Simulation summary

crystal & space group & system & lab value & method & remark & result \\
\hline
Mg6AuZn & I4/mmm & - & - & r²SCAN & - & cell volume per atom 20 A^3/atom \\
Rh2CoAl3(101) surface & P4/mmm & film thickness 11.1 Å & - & GGA-PBEsol & - & N(E) within ~0.2 eV of E_F 0.359 states/eV per atom; largest single-site spin moment (m_max) 0.000 μB \\
MoCoGe4(110) surface & Pmc21 & film thickness 9.5 Å & - & HSE & - & N(E) within ~0.2 eV of E_F 0.326 states/eV per atom \\
MnFe2Al3 & - & (101) film, about 8 Å thick ({310} on the underlying cubic axes), with Ga for the outermost Al & - & AM05 & - & E_vac − E_F 4.0 eV \\
Ta6FeRu & C2/m & - & - & HSE & - & theoretical bandgap 0.0 eV \\
Zr2Sc16As6P9S3 & P-1 & middle pair & - & r²SCAN & - & N(E) within ~0.4 eV of E_F 0.245 states/eV per atom; pair interaction energy (negative = attractive) -0.021 eV \\
BaTiN2 & P4/nmm & neutral H interstitial, 32-atom cell, from the pure elements & - & optB88-vdW & doubtful: it includes the strain energy of another functional's geometry & E_form 0.8 eV \\
Sc2Se3 & R-3m & sheet, 2 layers & - & rVV10 & - & CBM depth below vacuum 5.0 eV \\
Hf2CrN3 & Immm & - & - & PBEsol+SOC & - & theoretical bandgap 0.0 eV \\
ordered Hf0.5Ti0.5CuGe2 & P4mm & - & - & HSE & - & N(E) within ~0.4 eV of E_F 0.340 states/eV per atom \\
Na2CdTiO4 & I-4 & - & - & GW (G0W0 from r²SCAN) & - & theoretical bandgap 4.5 eV \\
Sc2SiTe(10-10) surface & R-3m & film thickness 5.7 Å & - & GGA-PBEsol & - & theoretical bandgap 0.0 eV \\
ordered HfTaS1.5Se2.5 & Pm & - & - & DFT-LDA & - & N(E) within ~0.4 eV of E_F 0.367 states/eV per atom \\
SrOs2O6 & P-31m & - & - & SevenNet-l3i5 (machine-learned potential) & - & arithmetic mean of the Voigt and Reuss shear moduli 29.06 GPa; polycrystalline Young's modulus (Hill) 77.96 GPa; c11 175.1 GPa; c12 109.6 GPa; c13 46.55 GPa; c33 79.56 GPa \\
ScHfRuCo & P4mm & - & - & GGA-PBEsol & - & heat of formation -0.6 eV per atom \\
FrICl2 & R-3m & Se on the I site, 1 out of 8 & - & GGA-PBEsol & - & total magnetization of the cell 1 μB; largest single-site spin moment (m_max) 0.439 μB \\
Ga5AlP4As2(010) surface & Cm & film thickness 11.7 Å & - & HISS+SOC & doubtful: it includes the strain energy of another functional's geometry & surface energy σ 0.8 J/m2 \\
LaC8 & P6/mmm & - & - & DFT-LDA & doubtful: it includes the strain energy of another functional's geometry & heat of formation -0.1 eV per atom \\
IrRh & Pmmn & neutral Ir-on-Rh antisite, 32-atom cell, Ir-rich & - & GGA-PBEsol & - & E_form 0.0 eV \\
SrCaMgP2 & Cmc21 & - & - & r²SCAN & - & cell volume per atom 25 A^3/atom \\
LaPt2PdSi2 & P-3m1 & - & - & r²SCAN & - & cell parameter a 4.214 Å; c lattice constant 7.055 Å; density 10.59 g/cc; average nearest-neighbor distance ⟨d_NN⟩ 2.618 Å; shortest nearest-neighbor distance 2.441 Å \\
Cu3VS2Se2 & Cmm2 & - & - & GGA-PBEsol & - & cell volume per atom 20 A^3/atom \\
Mn2ZrSe4 & P-1 & - & - & HSE & - & largest single-site spin moment (m_max) 4.479 μB \\
Mg2RuH6(111) surface & Fm-3m & film thickness 11.4 Å & - & HSE & - & surface energy σ 0.5 J/m2 \\
Ti3Ru2(110) surface & P4/mmm & film thickness 8.6 Å & - & HSE & - & theoretical bandgap 0.0 eV \\
zinc-blende InP & F-43m & (110) surface, 6.2 Å film & bulk InP (zinc blende, F-43m): band gap 1.34 eV (300 K) & r²SCAN & - & theoretical smallest valence-to-conduction band gap at the same k-point 1.344 eV \\
MgFe2P2O8 & P1 & neutral missing O atom (site 7 of 8), 26-atom simulation cell & - & LDA+U & - & total magnetization of the cell 16 μB; largest single-site spin moment (m_max) 3.620 μB \\
Zr5Ga3(101) surface & I4/mcm & film thickness 11.9 Å & - & HSE & - & N(E) within ~0.2 eV of E_F 0.797 states/eV per atom \\
BaPdAgZn & - & (11-20)-oriented slab, film thickness ~9 Å & - & r²SCAN & - & E_vac − E_F 3.1 eV \\
NaTl2CrCl6 & P-3m1 & - & - & PBEsol+DMFT & - & largest persistent d-electron local moment in the paramagnet 3.055 μB; largest instantaneous d-shell moment m_inst 3.212 μB \\
MgPd3P & - & (010)-oriented slab, ≈8-Å-thick layer with the outermost Mg substituted by Zn, indices in the ordered crystal's lattice basis & - & HISS+SOC & - & N(E) within ~0.2 eV of E_F 0.333 states/eV per atom \\
Hf2PtSi2(100) surface & P4/mbm & film thickness 6.3 Å & - & HSE03+SOC & doubtful: this k-mesh is coarse for a metal & CBM depth below vacuum 3.7 eV \\